First-principles data

The reaction Ga-O + HF → Ga-F + H-O of one molecule with one Ga-O bond in amorphous Ga₂O₃ network (single typical site: bond length 2.01 Å, Ga under attack with 6 O neighbors, departing O with 3 Ga neighbors and angles to the bond of 107° and 131°) was studied in r²SCAN on r²SCAN+rVV10 geometries (remark: the same calculation in r2SCAN+rVV10 missed its lab check on reaction energies; a learned potential made the glass; other bonds change too; the search is unsure in glasses with a metal; the molecule falls apart with no barrier; the attacked bond doesn't fully break), where its reaction energy relative to the gas-phase molecule and the pristine glass (negative = exothermic) equals -0.24 eV.
Within r²SCAN on HSE06 geometries, Li on Al's site next to Ti on Al's site in wurtzite AlN (space group P63mc) (charge 0, spin 1/2, about Cs symmetry, nucleus: N with 3 Al at 1.82 to 1.84 Å and 1 Li at 1.94 Å, 3.33 Å from the atom with the most spin, mean of 2 alike) is found to have a local spin population from Voronoi analysis of 0.055 electrons.
Within PBE0-D3(BJ) on r²SCAN+rVV10 geometries, the reaction Si-Si + HCl → Si-Cl + H-Si of one molecule with one Si-Si bond in x = 1.75 composition of a-SiOₓ modeled by Si₄₀O₇₀ (single reaction site chosen for low E_TS, 2.35 Å bond, first shell of attacked Si: 3 O and 1 Si, of leaving Si: 3 O and 1 Si, θ at the leaving atom = 105°, 112° and 116° relative to the bond) (remark: not checked against measurements; the glass is a bond-switching model) is found to have a ΔE(free molecule + empty glass → pre-reaction complex) of -0.45 eV.
Within r²SCAN+rVV10, a vacuum-separated ZrO₂ (001) slab containing 6 cation layers and constructed from the monoclinic structure (space group P21/c) (2×1 cell with bare faces: 2 Al substituted for Zr, 1 V_O, 54 Å² cell, dopant layer = 2nd cation layer from the surface) (remark: not checked against measurements) is found to have a solution energy E_sol with respect to α-alumina and monoclinic ZrO₂ of 0.802 eV per Al and a change in vacuum-level discontinuity on dopant incorporation (surface near the dopants minus remote surface) of 0.49 eV.
A Ta atom (in C8H24N4Ta; bonded to 4 N, and to 2 O of the surface) of the adsorbed product of the step O-H* + Ta(NMe2)5 → O-Ta(NMe2)4* + HNMe2 on monoclinic ZrO₂(001) hydroxylated to 7.5 bridged OH groups/nm² (adsorbate coverage of 0.93 per nm²) was studied in r²SCAN ΔSCF on r²SCAN+rVV10 geometries (remark: not checked against measurements; the product may have lower forms; less sure for a transition metal in a compound), where its core-level Ta 4f7/2 binding-energy shift relative to Ta bonded to 5 N in gaseous Ta(NMe2)5 equals 0.73 eV, its initial-state part of the Ta 4f7/2 shift (relative to Ta bonded to 5 N in gaseous Ta(NMe2)5) equals 1.65 eV and its final-state (screening) part of the Ta 4f7/2 shift (relative to Ta bonded to 5 N in gaseous Ta(NMe2)5) equals -0.92 eV.
Within HSE06, C on Ga's site with added H near the interface of Al2O3 on cation-terminated In0.5Ga0.5As(001) (depth 2.9 Å in In₀.₅Ga₀.₅As from interface 1, upper cation-terminated In₀.₅Ga₀.₅As(001)/Al₂O₃ interface) (remark: one site in one model; this method missed its lab check) is found to have a 75As isotropic hyperfine interaction at the main spin-bearing atom, charge state -1 of 685.5 MHz.
interstitial oxygen close to the interface between Al₂O₃ and GaN(0001) (0.2 Å into the amorphous Al2O3 from interface 2, the N face, (000-1), of GaN against Al2O3, bonded to 3 Al at charge 0, bonded to 4 Al at charge -2) was studied in TASK (remark: one site in one model; the defect moves or rebonds away from this site; its depth differs with its charge; the same calculation in HSE06 missed its lab check), where its ε(0/-2) − E_VBM, GaN equals 1.15 eV.
A B atom (in C4H10BO2; bonded to 2 O, and to O of the surface) of the adsorbed product of the step O-H* + B(OEt)3 → O-B(OEt)2* + EtOH on (101) face of alpha-cristobalite SiO₂ carrying 4.9 hydroxyls per square nanometre as single silanols (adsorbate coverage of 0.61 per nm²) was studied in r²SCAN ΔSCF on r²SCAN+rVV10 geometries (remark: not checked against measurements; the product may have lower forms), where its core-level B 1s binding-energy shift (relative to B bonded to 3 O in gaseous B(OEt)3) equals 0.67 eV, its initial-state part of the B 1s shift (relative to B bonded to 3 O in gaseous B(OEt)3) equals 1.26 eV and its final-state (screening) part of the B 1s shift (relative to B bonded to 3 O in gaseous B(OEt)3) equals -0.59 eV.
Within harmonic transition-state theory on optB88-vdW//rev-vdW-DF2, bond cleavage in SiH₄* to yield SiH₃* and H* on Ir(211) with an acetylacetonate adlayer of 1.6 ligands nm⁻² (1.82 nm² cell, acac: acetylacetonate) (remark: the same calculation in rev-vdW-DF2 missed its lab check on clean surfaces' barriers; the layer rearranges into a lower form than its reference; it may split as it lands; the layer has a lower arrangement that the search missed; counts from the reactant's rearranged layer; the search may have missed a lower arrangement of the layer; the saddle is mainly another motion than the bond's breaking; further bonds break past the saddle) is found to have a log10 of the rate constant of the forward reaction in s⁻¹ at 200 °C of 6.5, a log10 of the rate constant of the forward reaction in s⁻¹ at 300 °C of 7.3 and a log10 of the rate constant of the forward reaction in s⁻¹ at 400 °C of 7.9.
a bilayer of GaSe-type In2SeTe (Se-In-In-Te from the bottom) in AbbA CbbC stacking (sites lettered from the bottom, anions in capitals) was studied in rev-vdW-DF2 (remark: not checked against measurements), where its electrostatic potential step Δφ across the slab (vacuum above minus below) equals 493.3 mV, its wavenumber of the rigid-layer shear mode equals 14.2 cm^-1 and its layer-breathing phonon frequency with the layers treated as rigid equals 20.7 cm^-1.
Within RPBE//r²SCAN+rVV10, the etch step (*Ge)(*GeH)GeCl2 + HCl(g) → (*Ge)GeCl3 + *GeH2 (HCl breaking the Ge-Ge chain bond; once the site has reacted with 1 HCl) on H-covered Ge(110) with one adatom bound to each topmost Ge (computational cell spanning 1.36 nm² in the surface plane) (remark: r2SCAN+rVV10 missed its lab check on barriers; a higher saddle may lie on the way; other bonds change too; the saddle covers only a later part of the step; the saddle covers only part of the step) is found to have a reverse barrier height of 0.75 eV.
Within HSE06, a defect pair of Sn-site Al and O-site N (Al_Sn–N_O) in cassiterite (tin(IV) oxide) (charge -1, spin 1/2, about C2v symmetry, nucleus: O with 3 Sn at 2.04 to 2.09 Å, 2.74 Å from the atom with the most spin) is found to have a PAW-sphere p spin population of the atom of -0.001 electrons.
Within PBEsol on r²SCAN geometries, Al-site Ga (Ga_Al) in NbAl₃ (niobium trialuminide) (space group I4/mmm) (lowest of the nonequivalent sites, elemental-reference or zero-vacancy-energy bounds for the rich limits, equilibrium with other compounds disregarded) (remark: not checked against measurements) is found to have a dissolution energy of Ga from bulk Ga (Nb-rich) of -0.57 eV and a dissolution energy of Ga from bulk Ga (Al-rich) of -0.01 eV.
Cd-site Pb (Pb_Cd) in zinc-blende cadmium(II) telluride was studied in DD-RSH-CAM (remark: spin-orbit coupling matters here, and is left out), where its (+/0) thermodynamic transition level above the valence band edge equals 0.72 eV and its (+/0) thermodynamic transition level below the conduction band edge equals 1.24 eV.
WS₂ (tungsten(IV) sulfide) (space group P6₃/mmc) (2H, (101̄0)[1̄21̄0] shear, all other stress components relaxed) was studied in optB88-vdW (remark: past the first instability in r2SCAN+rVV10), where its true shear stress τ at γ = 14% equals 10.3 GPa, its true shear stress τ at γ = 17.5% equals 11.4 GPa, its true shear stress τ at γ = 21% equals 11.9 GPa, its true shear stress τ at γ = 24.5% equals 11.7 GPa and its true shear stress τ at γ = 28% equals 11.2 GPa.
An In atom (neighbours O at 2.15, 2.20, 2.26, 2.32 and 2.38 Å; H at 1.80 Å; nearest metal In at 3.33 Å; 1.8 Å from the defect) at an O vacancy holding one H (charge +1; as H on metal; the missing O was bonded to 4 In; nearest metals In at 2.0 Å, In at 2.4 Å, In at 2.5 Å, In at 2.6 Å and In at 3.4 Å) in amorphous form of In₂O₃ was studied in HSE06 on r²SCAN geometries (remark: such values missed their lab check, which had only other elements; a learned potential made the glass), where its indium-115 quadrupolar coupling C_Q equals -344 MHz and its electric field gradient asymmetry parameter equals 0.57.
silicon in fcc copper at the (111)/(1̄1̄5)[11̄0] asymmetric tilt boundary (Σ = 9) (preferred segregation site, areal solute density 1/1.00 nm⁻²) was studied in r2SCAN, where its distance from the Si solute to the nearest Cu atom equals 2.39 Å, its QTAIM charge of the Si solute equals 0.16 e and its silicon solute atomic volume from Voronoi analysis equals 10.8 Å³.
Ar migration by the interstitial mechanism in RuO2 (space group P42/mnm) (in the fastest direction, along [001]) was studied in r²SCAN+rVV10 + harmonic transition-state theory on rescaled r²SCAN geometries and vibrations (remark: not checked against measurements; run without spin, though r2SCAN would give the crystal moments; the small cell strains the interstitial, raising its energy; most of the impurity would be trapped at vacancies, so a measured diffusivity would be lower; reaching this path from the most stable site may cost more), where its log10 of the diffusion coefficient in m²/s at 100 °C equals -14.6, its log10 of the diffusion coefficient in m²/s at 400 °C equals -11.5, its log10 of the diffusion coefficient in m²/s at 800 °C equals -10.1, its Arrhenius activation energy E_a of diffusion at 400 °C equals 0.50 eV and its log10 of the diffusion pre-exponential factor D_0 (m²/s) at 400 °C equals -7.7.
Within DD-PBE0 on HSE06 geometries, Ti-site Os (Os_Ti) in tetragonal strontium titanium trioxide (space group I4/mcm) (charge -1, spin 1/2, about C4h symmetry, nucleus: O with 2 Ti at 1.93 to 1.99 Å and 2 Sr at 2.68 to 2.69 Å, 4.46 Å from the atom with the most spin, mean of 4 alike) (remark: some of the distortion may be the host's own) is found to have an a_iso(¹⁷O) of -0.48 MHz, a ¹⁷O dipolar hyperfine coupling T (A∥ = a_iso + 2T) of -0.65 MHz, a ¹⁷O NQCC of -0.96 MHz and a local spin population from Voronoi analysis of 0.004 electrons.
Within r²SCAN+rVV10, a Ti atom (in ClTi; bonded to Cl, and to 4 W of the surface) of the adsorbed product of the step TiCl2* → TiCl* + Cl* (earlier: TiCl4 dissociates at its bond to Cl, then the fragment gives Cl to the face) on bare W(110) (coverage 0.88 per nm²) (remark: the product may have lower forms) is found to have a Ti-Cl bond distance of 2.32 Å, a length of the shortest bond from titanium to surface tungsten of 2.58 Å, a maximum Ti–W bond distance to the substrate of 2.99 Å and a z coordinate relative to the highest non-hydrogen atom of the slab without adsorbate of 2.0 Å.
the •As(Ga2As) dangling bond near the Al₂O₃/GaAs(001) interface with As termination (1.6 Å into the GaAs from interface 2, the lower As-terminated (001) face of GaAs against Al2O3, total charge +1, reaction: As-H + H in a bond of the channel → bare As + H2) was studied in HISS (remark: one path at one site in one model; the bonds that change differ from those named; an end point may not be fully relaxed; not checked against measurements), where its reaction energy, ΔE equals 1.46 eV.
Within r²SCAN+rVV10, an O atom (in C6H14O3V; bonded to C and V; accepting an H bond from O; one of 2 alike) of the adsorbed product of the step O-H* + VO(OiPr)3 → O-VO(OiPr)2* + iPrOH on hydroxylated alpha-phase Al₂O₃ (0001) with 15.3 × 10¹⁴ bridging OH groups per cm² (adsorbate coverage of 0.73 per nm²) (remark: the product may have lower forms) is found to have an O-C bond distance of 1.43 Å, an O-V bond distance of 1.79 Å, a length of the hydrogen bond accepted from oxygen, measured between H and the acceptor of 1.89 Å and a z coordinate relative to the highest non-hydrogen atom of the slab without adsorbate of 2.4 Å.
Within rev-vdW-DF2 on r²SCAN+rVV10 geometries, the reaction Si-C + HCl → Si-Cl + H-C of one molecule with one Si-C bond in amorphous silicon oxycarbide with 9% C and no H (modelled as Si42C10O64) (at one 1.88 Å bond picked for a low product, with the attacked Si bonded to 3 O and 1 C, and the leaving C to 4 Si at angles of 108°, 110° and 128° to the bond) (remark: the same calculation in r2SCAN+rVV10 missed its lab check on reaction energies; the glass is a bond-switching model) is found to have a reaction energy relative to the gas-phase molecule and the pristine glass (negative = exothermic) of -1.69 eV.
A surface Cu atom (bonded to O; 0.9 Å below the adsorbate-free surface's top heavy atom; one of 4 alike) beside reacted GaMe3 (split into C2H6Ga (on O) and CH3O (with O from the slab, with no bond to the surface)) on clean Cu₂O(111) surface (adsorbate coverage of 0.81 per nm²) was studied in r²SCAN ΔSCF on r²SCAN+rVV10 geometries (remark: its lab check passed, but had no case like this; another termination may be more stable; the surface is metastable, as it has a lower form; includes a rearrangement of the slab; its calibration, in a metal, may not carry over; other products may be lower; less sure for a transition metal in a compound), where its Cu 2p3/2 binding energy (referenced to the vacuum level of the adsorbate-free surface, calibrated to one measured line) equals 937.41 eV.